Computed values

Task: estimate the r²SCAN result for MgMo₂O₇ (magnesium dimolybdate) (R3̄).
Answer: enthalpy of formation -2.31 eV per atom

Q: What does r²SCAN give for BaFeTe₃ (Amm2)?
A: The enthalpy of formation is -0.59 eV per atom.

Task: estimate the r²SCAN result for Hf₂Sn₄Nb₂O₁₃ (C2).
Answer: enthalpy of formation -2.51 eV per atom

Task: estimate the r²SCAN result for Ga2Si (Pmna).
Answer: enthalpy of formation 0.05 eV per atom

Q: What does r²SCAN give for NiGe4 (R-3m)?
A: The enthalpy of formation is -0.05 eV per atom.

Task: estimate the r²SCAN result for Y₆O₈(O₂) (P3̄m1).
Answer: enthalpy of formation -3.55 eV per atom

Q: What does r²SCAN give for Ni₂AlZr₂N₅ (Pm)?
A: The enthalpy of formation is -1.06 eV per atom.

Task: estimate the r²SCAN result for CsSnI₃ (caesium tin iodide) (Pnma).
Answer: enthalpy of formation -1.06 eV per atom

Task: estimate the r2SCAN+rVV10 result for V2MoO8 (P-1).
Answer: enthalpy of formation -2.32 eV per atom

Task: estimate the r²SCAN result for PdB (Fm3̄m).
Answer: enthalpy of formation 0.43 eV per atom

Q: What does r2SCAN+U give for IrMoO₆ (R3̄)?
A: The enthalpy of formation is -1.24 eV per atom.

Task: estimate the r2SCAN+U result for Cu₂Ni₃O₅ (C2/m).
Answer: enthalpy of formation -1.05 eV per atom

Q: What does r²SCAN give for Ga₅Ge₂ (P4/mmm)?
A: The enthalpy of formation is 0.20 eV per atom.

Q: What does r²SCAN give for Ba₂SnMo₂N₄ (P1)?
A: The enthalpy of formation is -0.75 eV per atom.

Q: What does r2SCAN+rVV10 give for ZrO₂ (zirconium(IV) oxide) (P2₁/m) (NM calculation)?
A: The enthalpy of formation is -3.78 eV per atom.
In the lab, ZrO2 (monoclinic, P21/c) shows a formation enthalpy of -1100.6 kJ/mol (298 K).

Task: estimate the r²SCAN result for VRu3Ge2 (P4/nmm).
Answer: enthalpy of formation -0.33 eV per atom

Q: What does r²SCAN give for NbInSn (Fddd)?
A: The enthalpy of formation is -0.05 eV per atom.

Task: estimate the r2SCAN+rVV10 result for BiMnO₃ (bismuth manganese trioxide) (P6₃cm).
Answer: enthalpy of formation -1.67 eV per atom

Q: What does r²SCAN give for Sr₂In₃N₂ (P2₁/m)?
A: The enthalpy of formation is -0.54 eV per atom.

Task: estimate the r²SCAN result for Sr₈ScAl₃Ru₄O₂₄ (Pm3̄m).
Answer: enthalpy of formation -2.64 eV per atom

Q: What does r²SCAN give for Y₂TaO₅ (C2/m)?
A: The enthalpy of formation is -3.52 eV per atom.

Q: What does r²SCAN give for Fe₃Ni (P6₃/mmc)?
A: The enthalpy of formation is 0.05 eV per atom.

Task: estimate the r2SCAN+U result for Sc₂GaTiO₅ (P1̄).
Answer: enthalpy of formation -3.19 eV per atom

Task: estimate the r²SCAN result for Nb₁₂CrGa₅C₆ (Cm).
Answer: enthalpy of formation -0.51 eV per atom

Task: estimate the r2SCAN+U result for AlMo₂(BO₃)₃ (P321).
Answer: enthalpy of formation -2.59 eV per atom

Q: What does r²SCAN give for AlMo₃O₆ (R3̄)?
A: The enthalpy of formation is -2.20 eV per atom.

Task: estimate the r²SCAN result for Sr₃LaZrNb₃O₁₂ (C2/c).
Answer: enthalpy of formation -3.19 eV per atom

Task: estimate the r2SCAN+rVV10 result for Bi2RuO7 (P-1).
Answer: enthalpy of formation -1.09 eV per atom

Task: estimate the r²SCAN result for V₃W₂B₄C₃ (P6̄m2).
Answer: enthalpy of formation -0.51 eV per atom

Task: estimate the r2SCAN+rVV10 result for AlSn₂Se₅F (C2/m).
Answer: enthalpy of formation -1.01 eV per atom

Task: estimate the r2SCAN+rVV10 result for Zr2AlSb2 (Pmm2) (no spin).
Answer: enthalpy of formation -0.67 eV per atom

Q: What does r²SCAN give for Ba₂CuZrN₃ (P4/nmm)?
A: The enthalpy of formation is -1.04 eV per atom.